Computed values

Crystal; Symmetry; Case; Method; Remark; Result
orthorhombic BaO3Zn2; Cmc21, no. 36; -; a search for surface states (r2SCAN); may differ on a face or cut of like energy; "computed part of the gap that surface states fill 0.03 eV; computed reach of filled surface states into the gap 0.03 eV; computed reach of empty surface states into the gap 0.00 eV"
BaAuO2; C2/m; face: (1 1 0), atoms: as cut; a search for surface states (r2SCAN); -; computed part of the gap that surface states fill 1.58 eV
tetragonal CaCu2O4; I41/a, no. 88; face: (0 0 1), atoms: as cut; a search for surface states (r2SCAN); -; computed part of the gap that surface states fill 1.00 eV
rhombohedral Ge3Mg2O8; R-3m, no. 166; -; a search for surface states (r2SCAN); -; "computed part of the gap that surface states fill 0.00 eV; computed reach of filled surface states into the gap 0.00 eV; computed reach of empty surface states into the gap 0.00 eV"
tetragonal BeCu2SiTe4; I-42m, no. 121; face: (1 0 2); a search for surface states (r2SCAN); a narrow gap among heavy atoms, without spin-orbit coupling; computed part of the gap that surface states fill 0.31 eV
SrCaGe; Pnma; face: (1 0 0), atoms: as cut; a search for surface states (r2SCAN); -; "computed part of the gap that surface states fill 0.62 eV; computed reach of filled surface states into the gap 0.30 eV; computed reach of empty surface states into the gap 0.31 eV"
MgGa2SiN4; Pmn21; -; a search for surface states (r2SCAN+rVV10); may differ on a face or cut of like energy; "computed part of the gap that surface states fill 0.75 eV; computed reach of filled surface states into the gap 0.32 eV; computed reach of empty surface states into the gap 0.43 eV"
monoclinic Cu2S2SiTe2Zn; C2, no. 5; -; a search for surface states (r2SCAN); a learned potential puts a cut that couldn't be used 0.09 J/m² lower; "computed part of the gap that surface states fill 0.61 eV; computed reach of filled surface states into the gap 0.06 eV; computed reach of empty surface states into the gap 0.55 eV"
monoclinic As4Si2Sr3; C2/c, no. 15; face: (0 0 1), atoms: as cut; a search for surface states (r2SCAN); -; "computed part of the gap that surface states fill 0.38 eV; computed reach of filled surface states into the gap 0.00 eV; computed reach of empty surface states into the gap 0.38 eV"
zinc silicate phase III; -; face: (2 1 0), atoms: as cut; a search for surface states (r2SCAN); -; "computed part of the gap that surface states fill 1.05 eV; computed reach of filled surface states into the gap 0.53 eV; computed reach of empty surface states into the gap 0.51 eV"
monticellite (calcium magnesium orthosilicate); -; face: (1 2 1); a search for surface states (r2SCAN); may differ on a face or cut of like energy; "computed part of the gap that surface states fill 1.96 eV; computed reach of filled surface states into the gap 1.47 eV; computed reach of empty surface states into the gap 0.48 eV"
orthorhombic CuDySe3Sr; Pnma, no. 62; face: (0 0 1); a search for surface states (r2SCAN); 4f levels left out; "computed part of the gap that surface states fill 0.23 eV; computed reach of filled surface states into the gap 0.17 eV; computed reach of empty surface states into the gap 0.06 eV"
cubic Mg4SeTe3; P-43m, no. 215; face: (1 1 0), atoms: as cut; a search for surface states (r2SCAN+rVV10); -; "computed part of the gap that surface states fill 0.52 eV; computed reach of filled surface states into the gap 0.21 eV; computed reach of empty surface states into the gap 0.31 eV"
orthorhombic Ga2GeN4Zn; Pmn21, no. 31; -; a search for surface states (r2SCAN); may differ on a face or cut of like energy; "computed part of the gap that surface states fill 0.15 eV; computed reach of filled surface states into the gap 0.12 eV; computed reach of empty surface states into the gap 0.03 eV"
hexagonal N7Si4SrY; P63mc, no. 186; face: (1 1 0), atoms: as cut; a search for surface states (r2SCAN); -; "computed part of the gap that surface states fill 3.09 eV; computed reach of filled surface states into the gap 1.04 eV; computed reach of empty surface states into the gap 2.05 eV"
tetragonal lanthanum copper oxytelluride (LaCuOTe); P4/nmm, no. 129; face: (1 0 2), atoms: as cut; a search for surface states (r2SCAN+rVV10); -; "computed part of the gap that surface states fill 0.25 eV; computed reach of filled surface states into the gap 0.24 eV; computed reach of empty surface states into the gap 0.00 eV"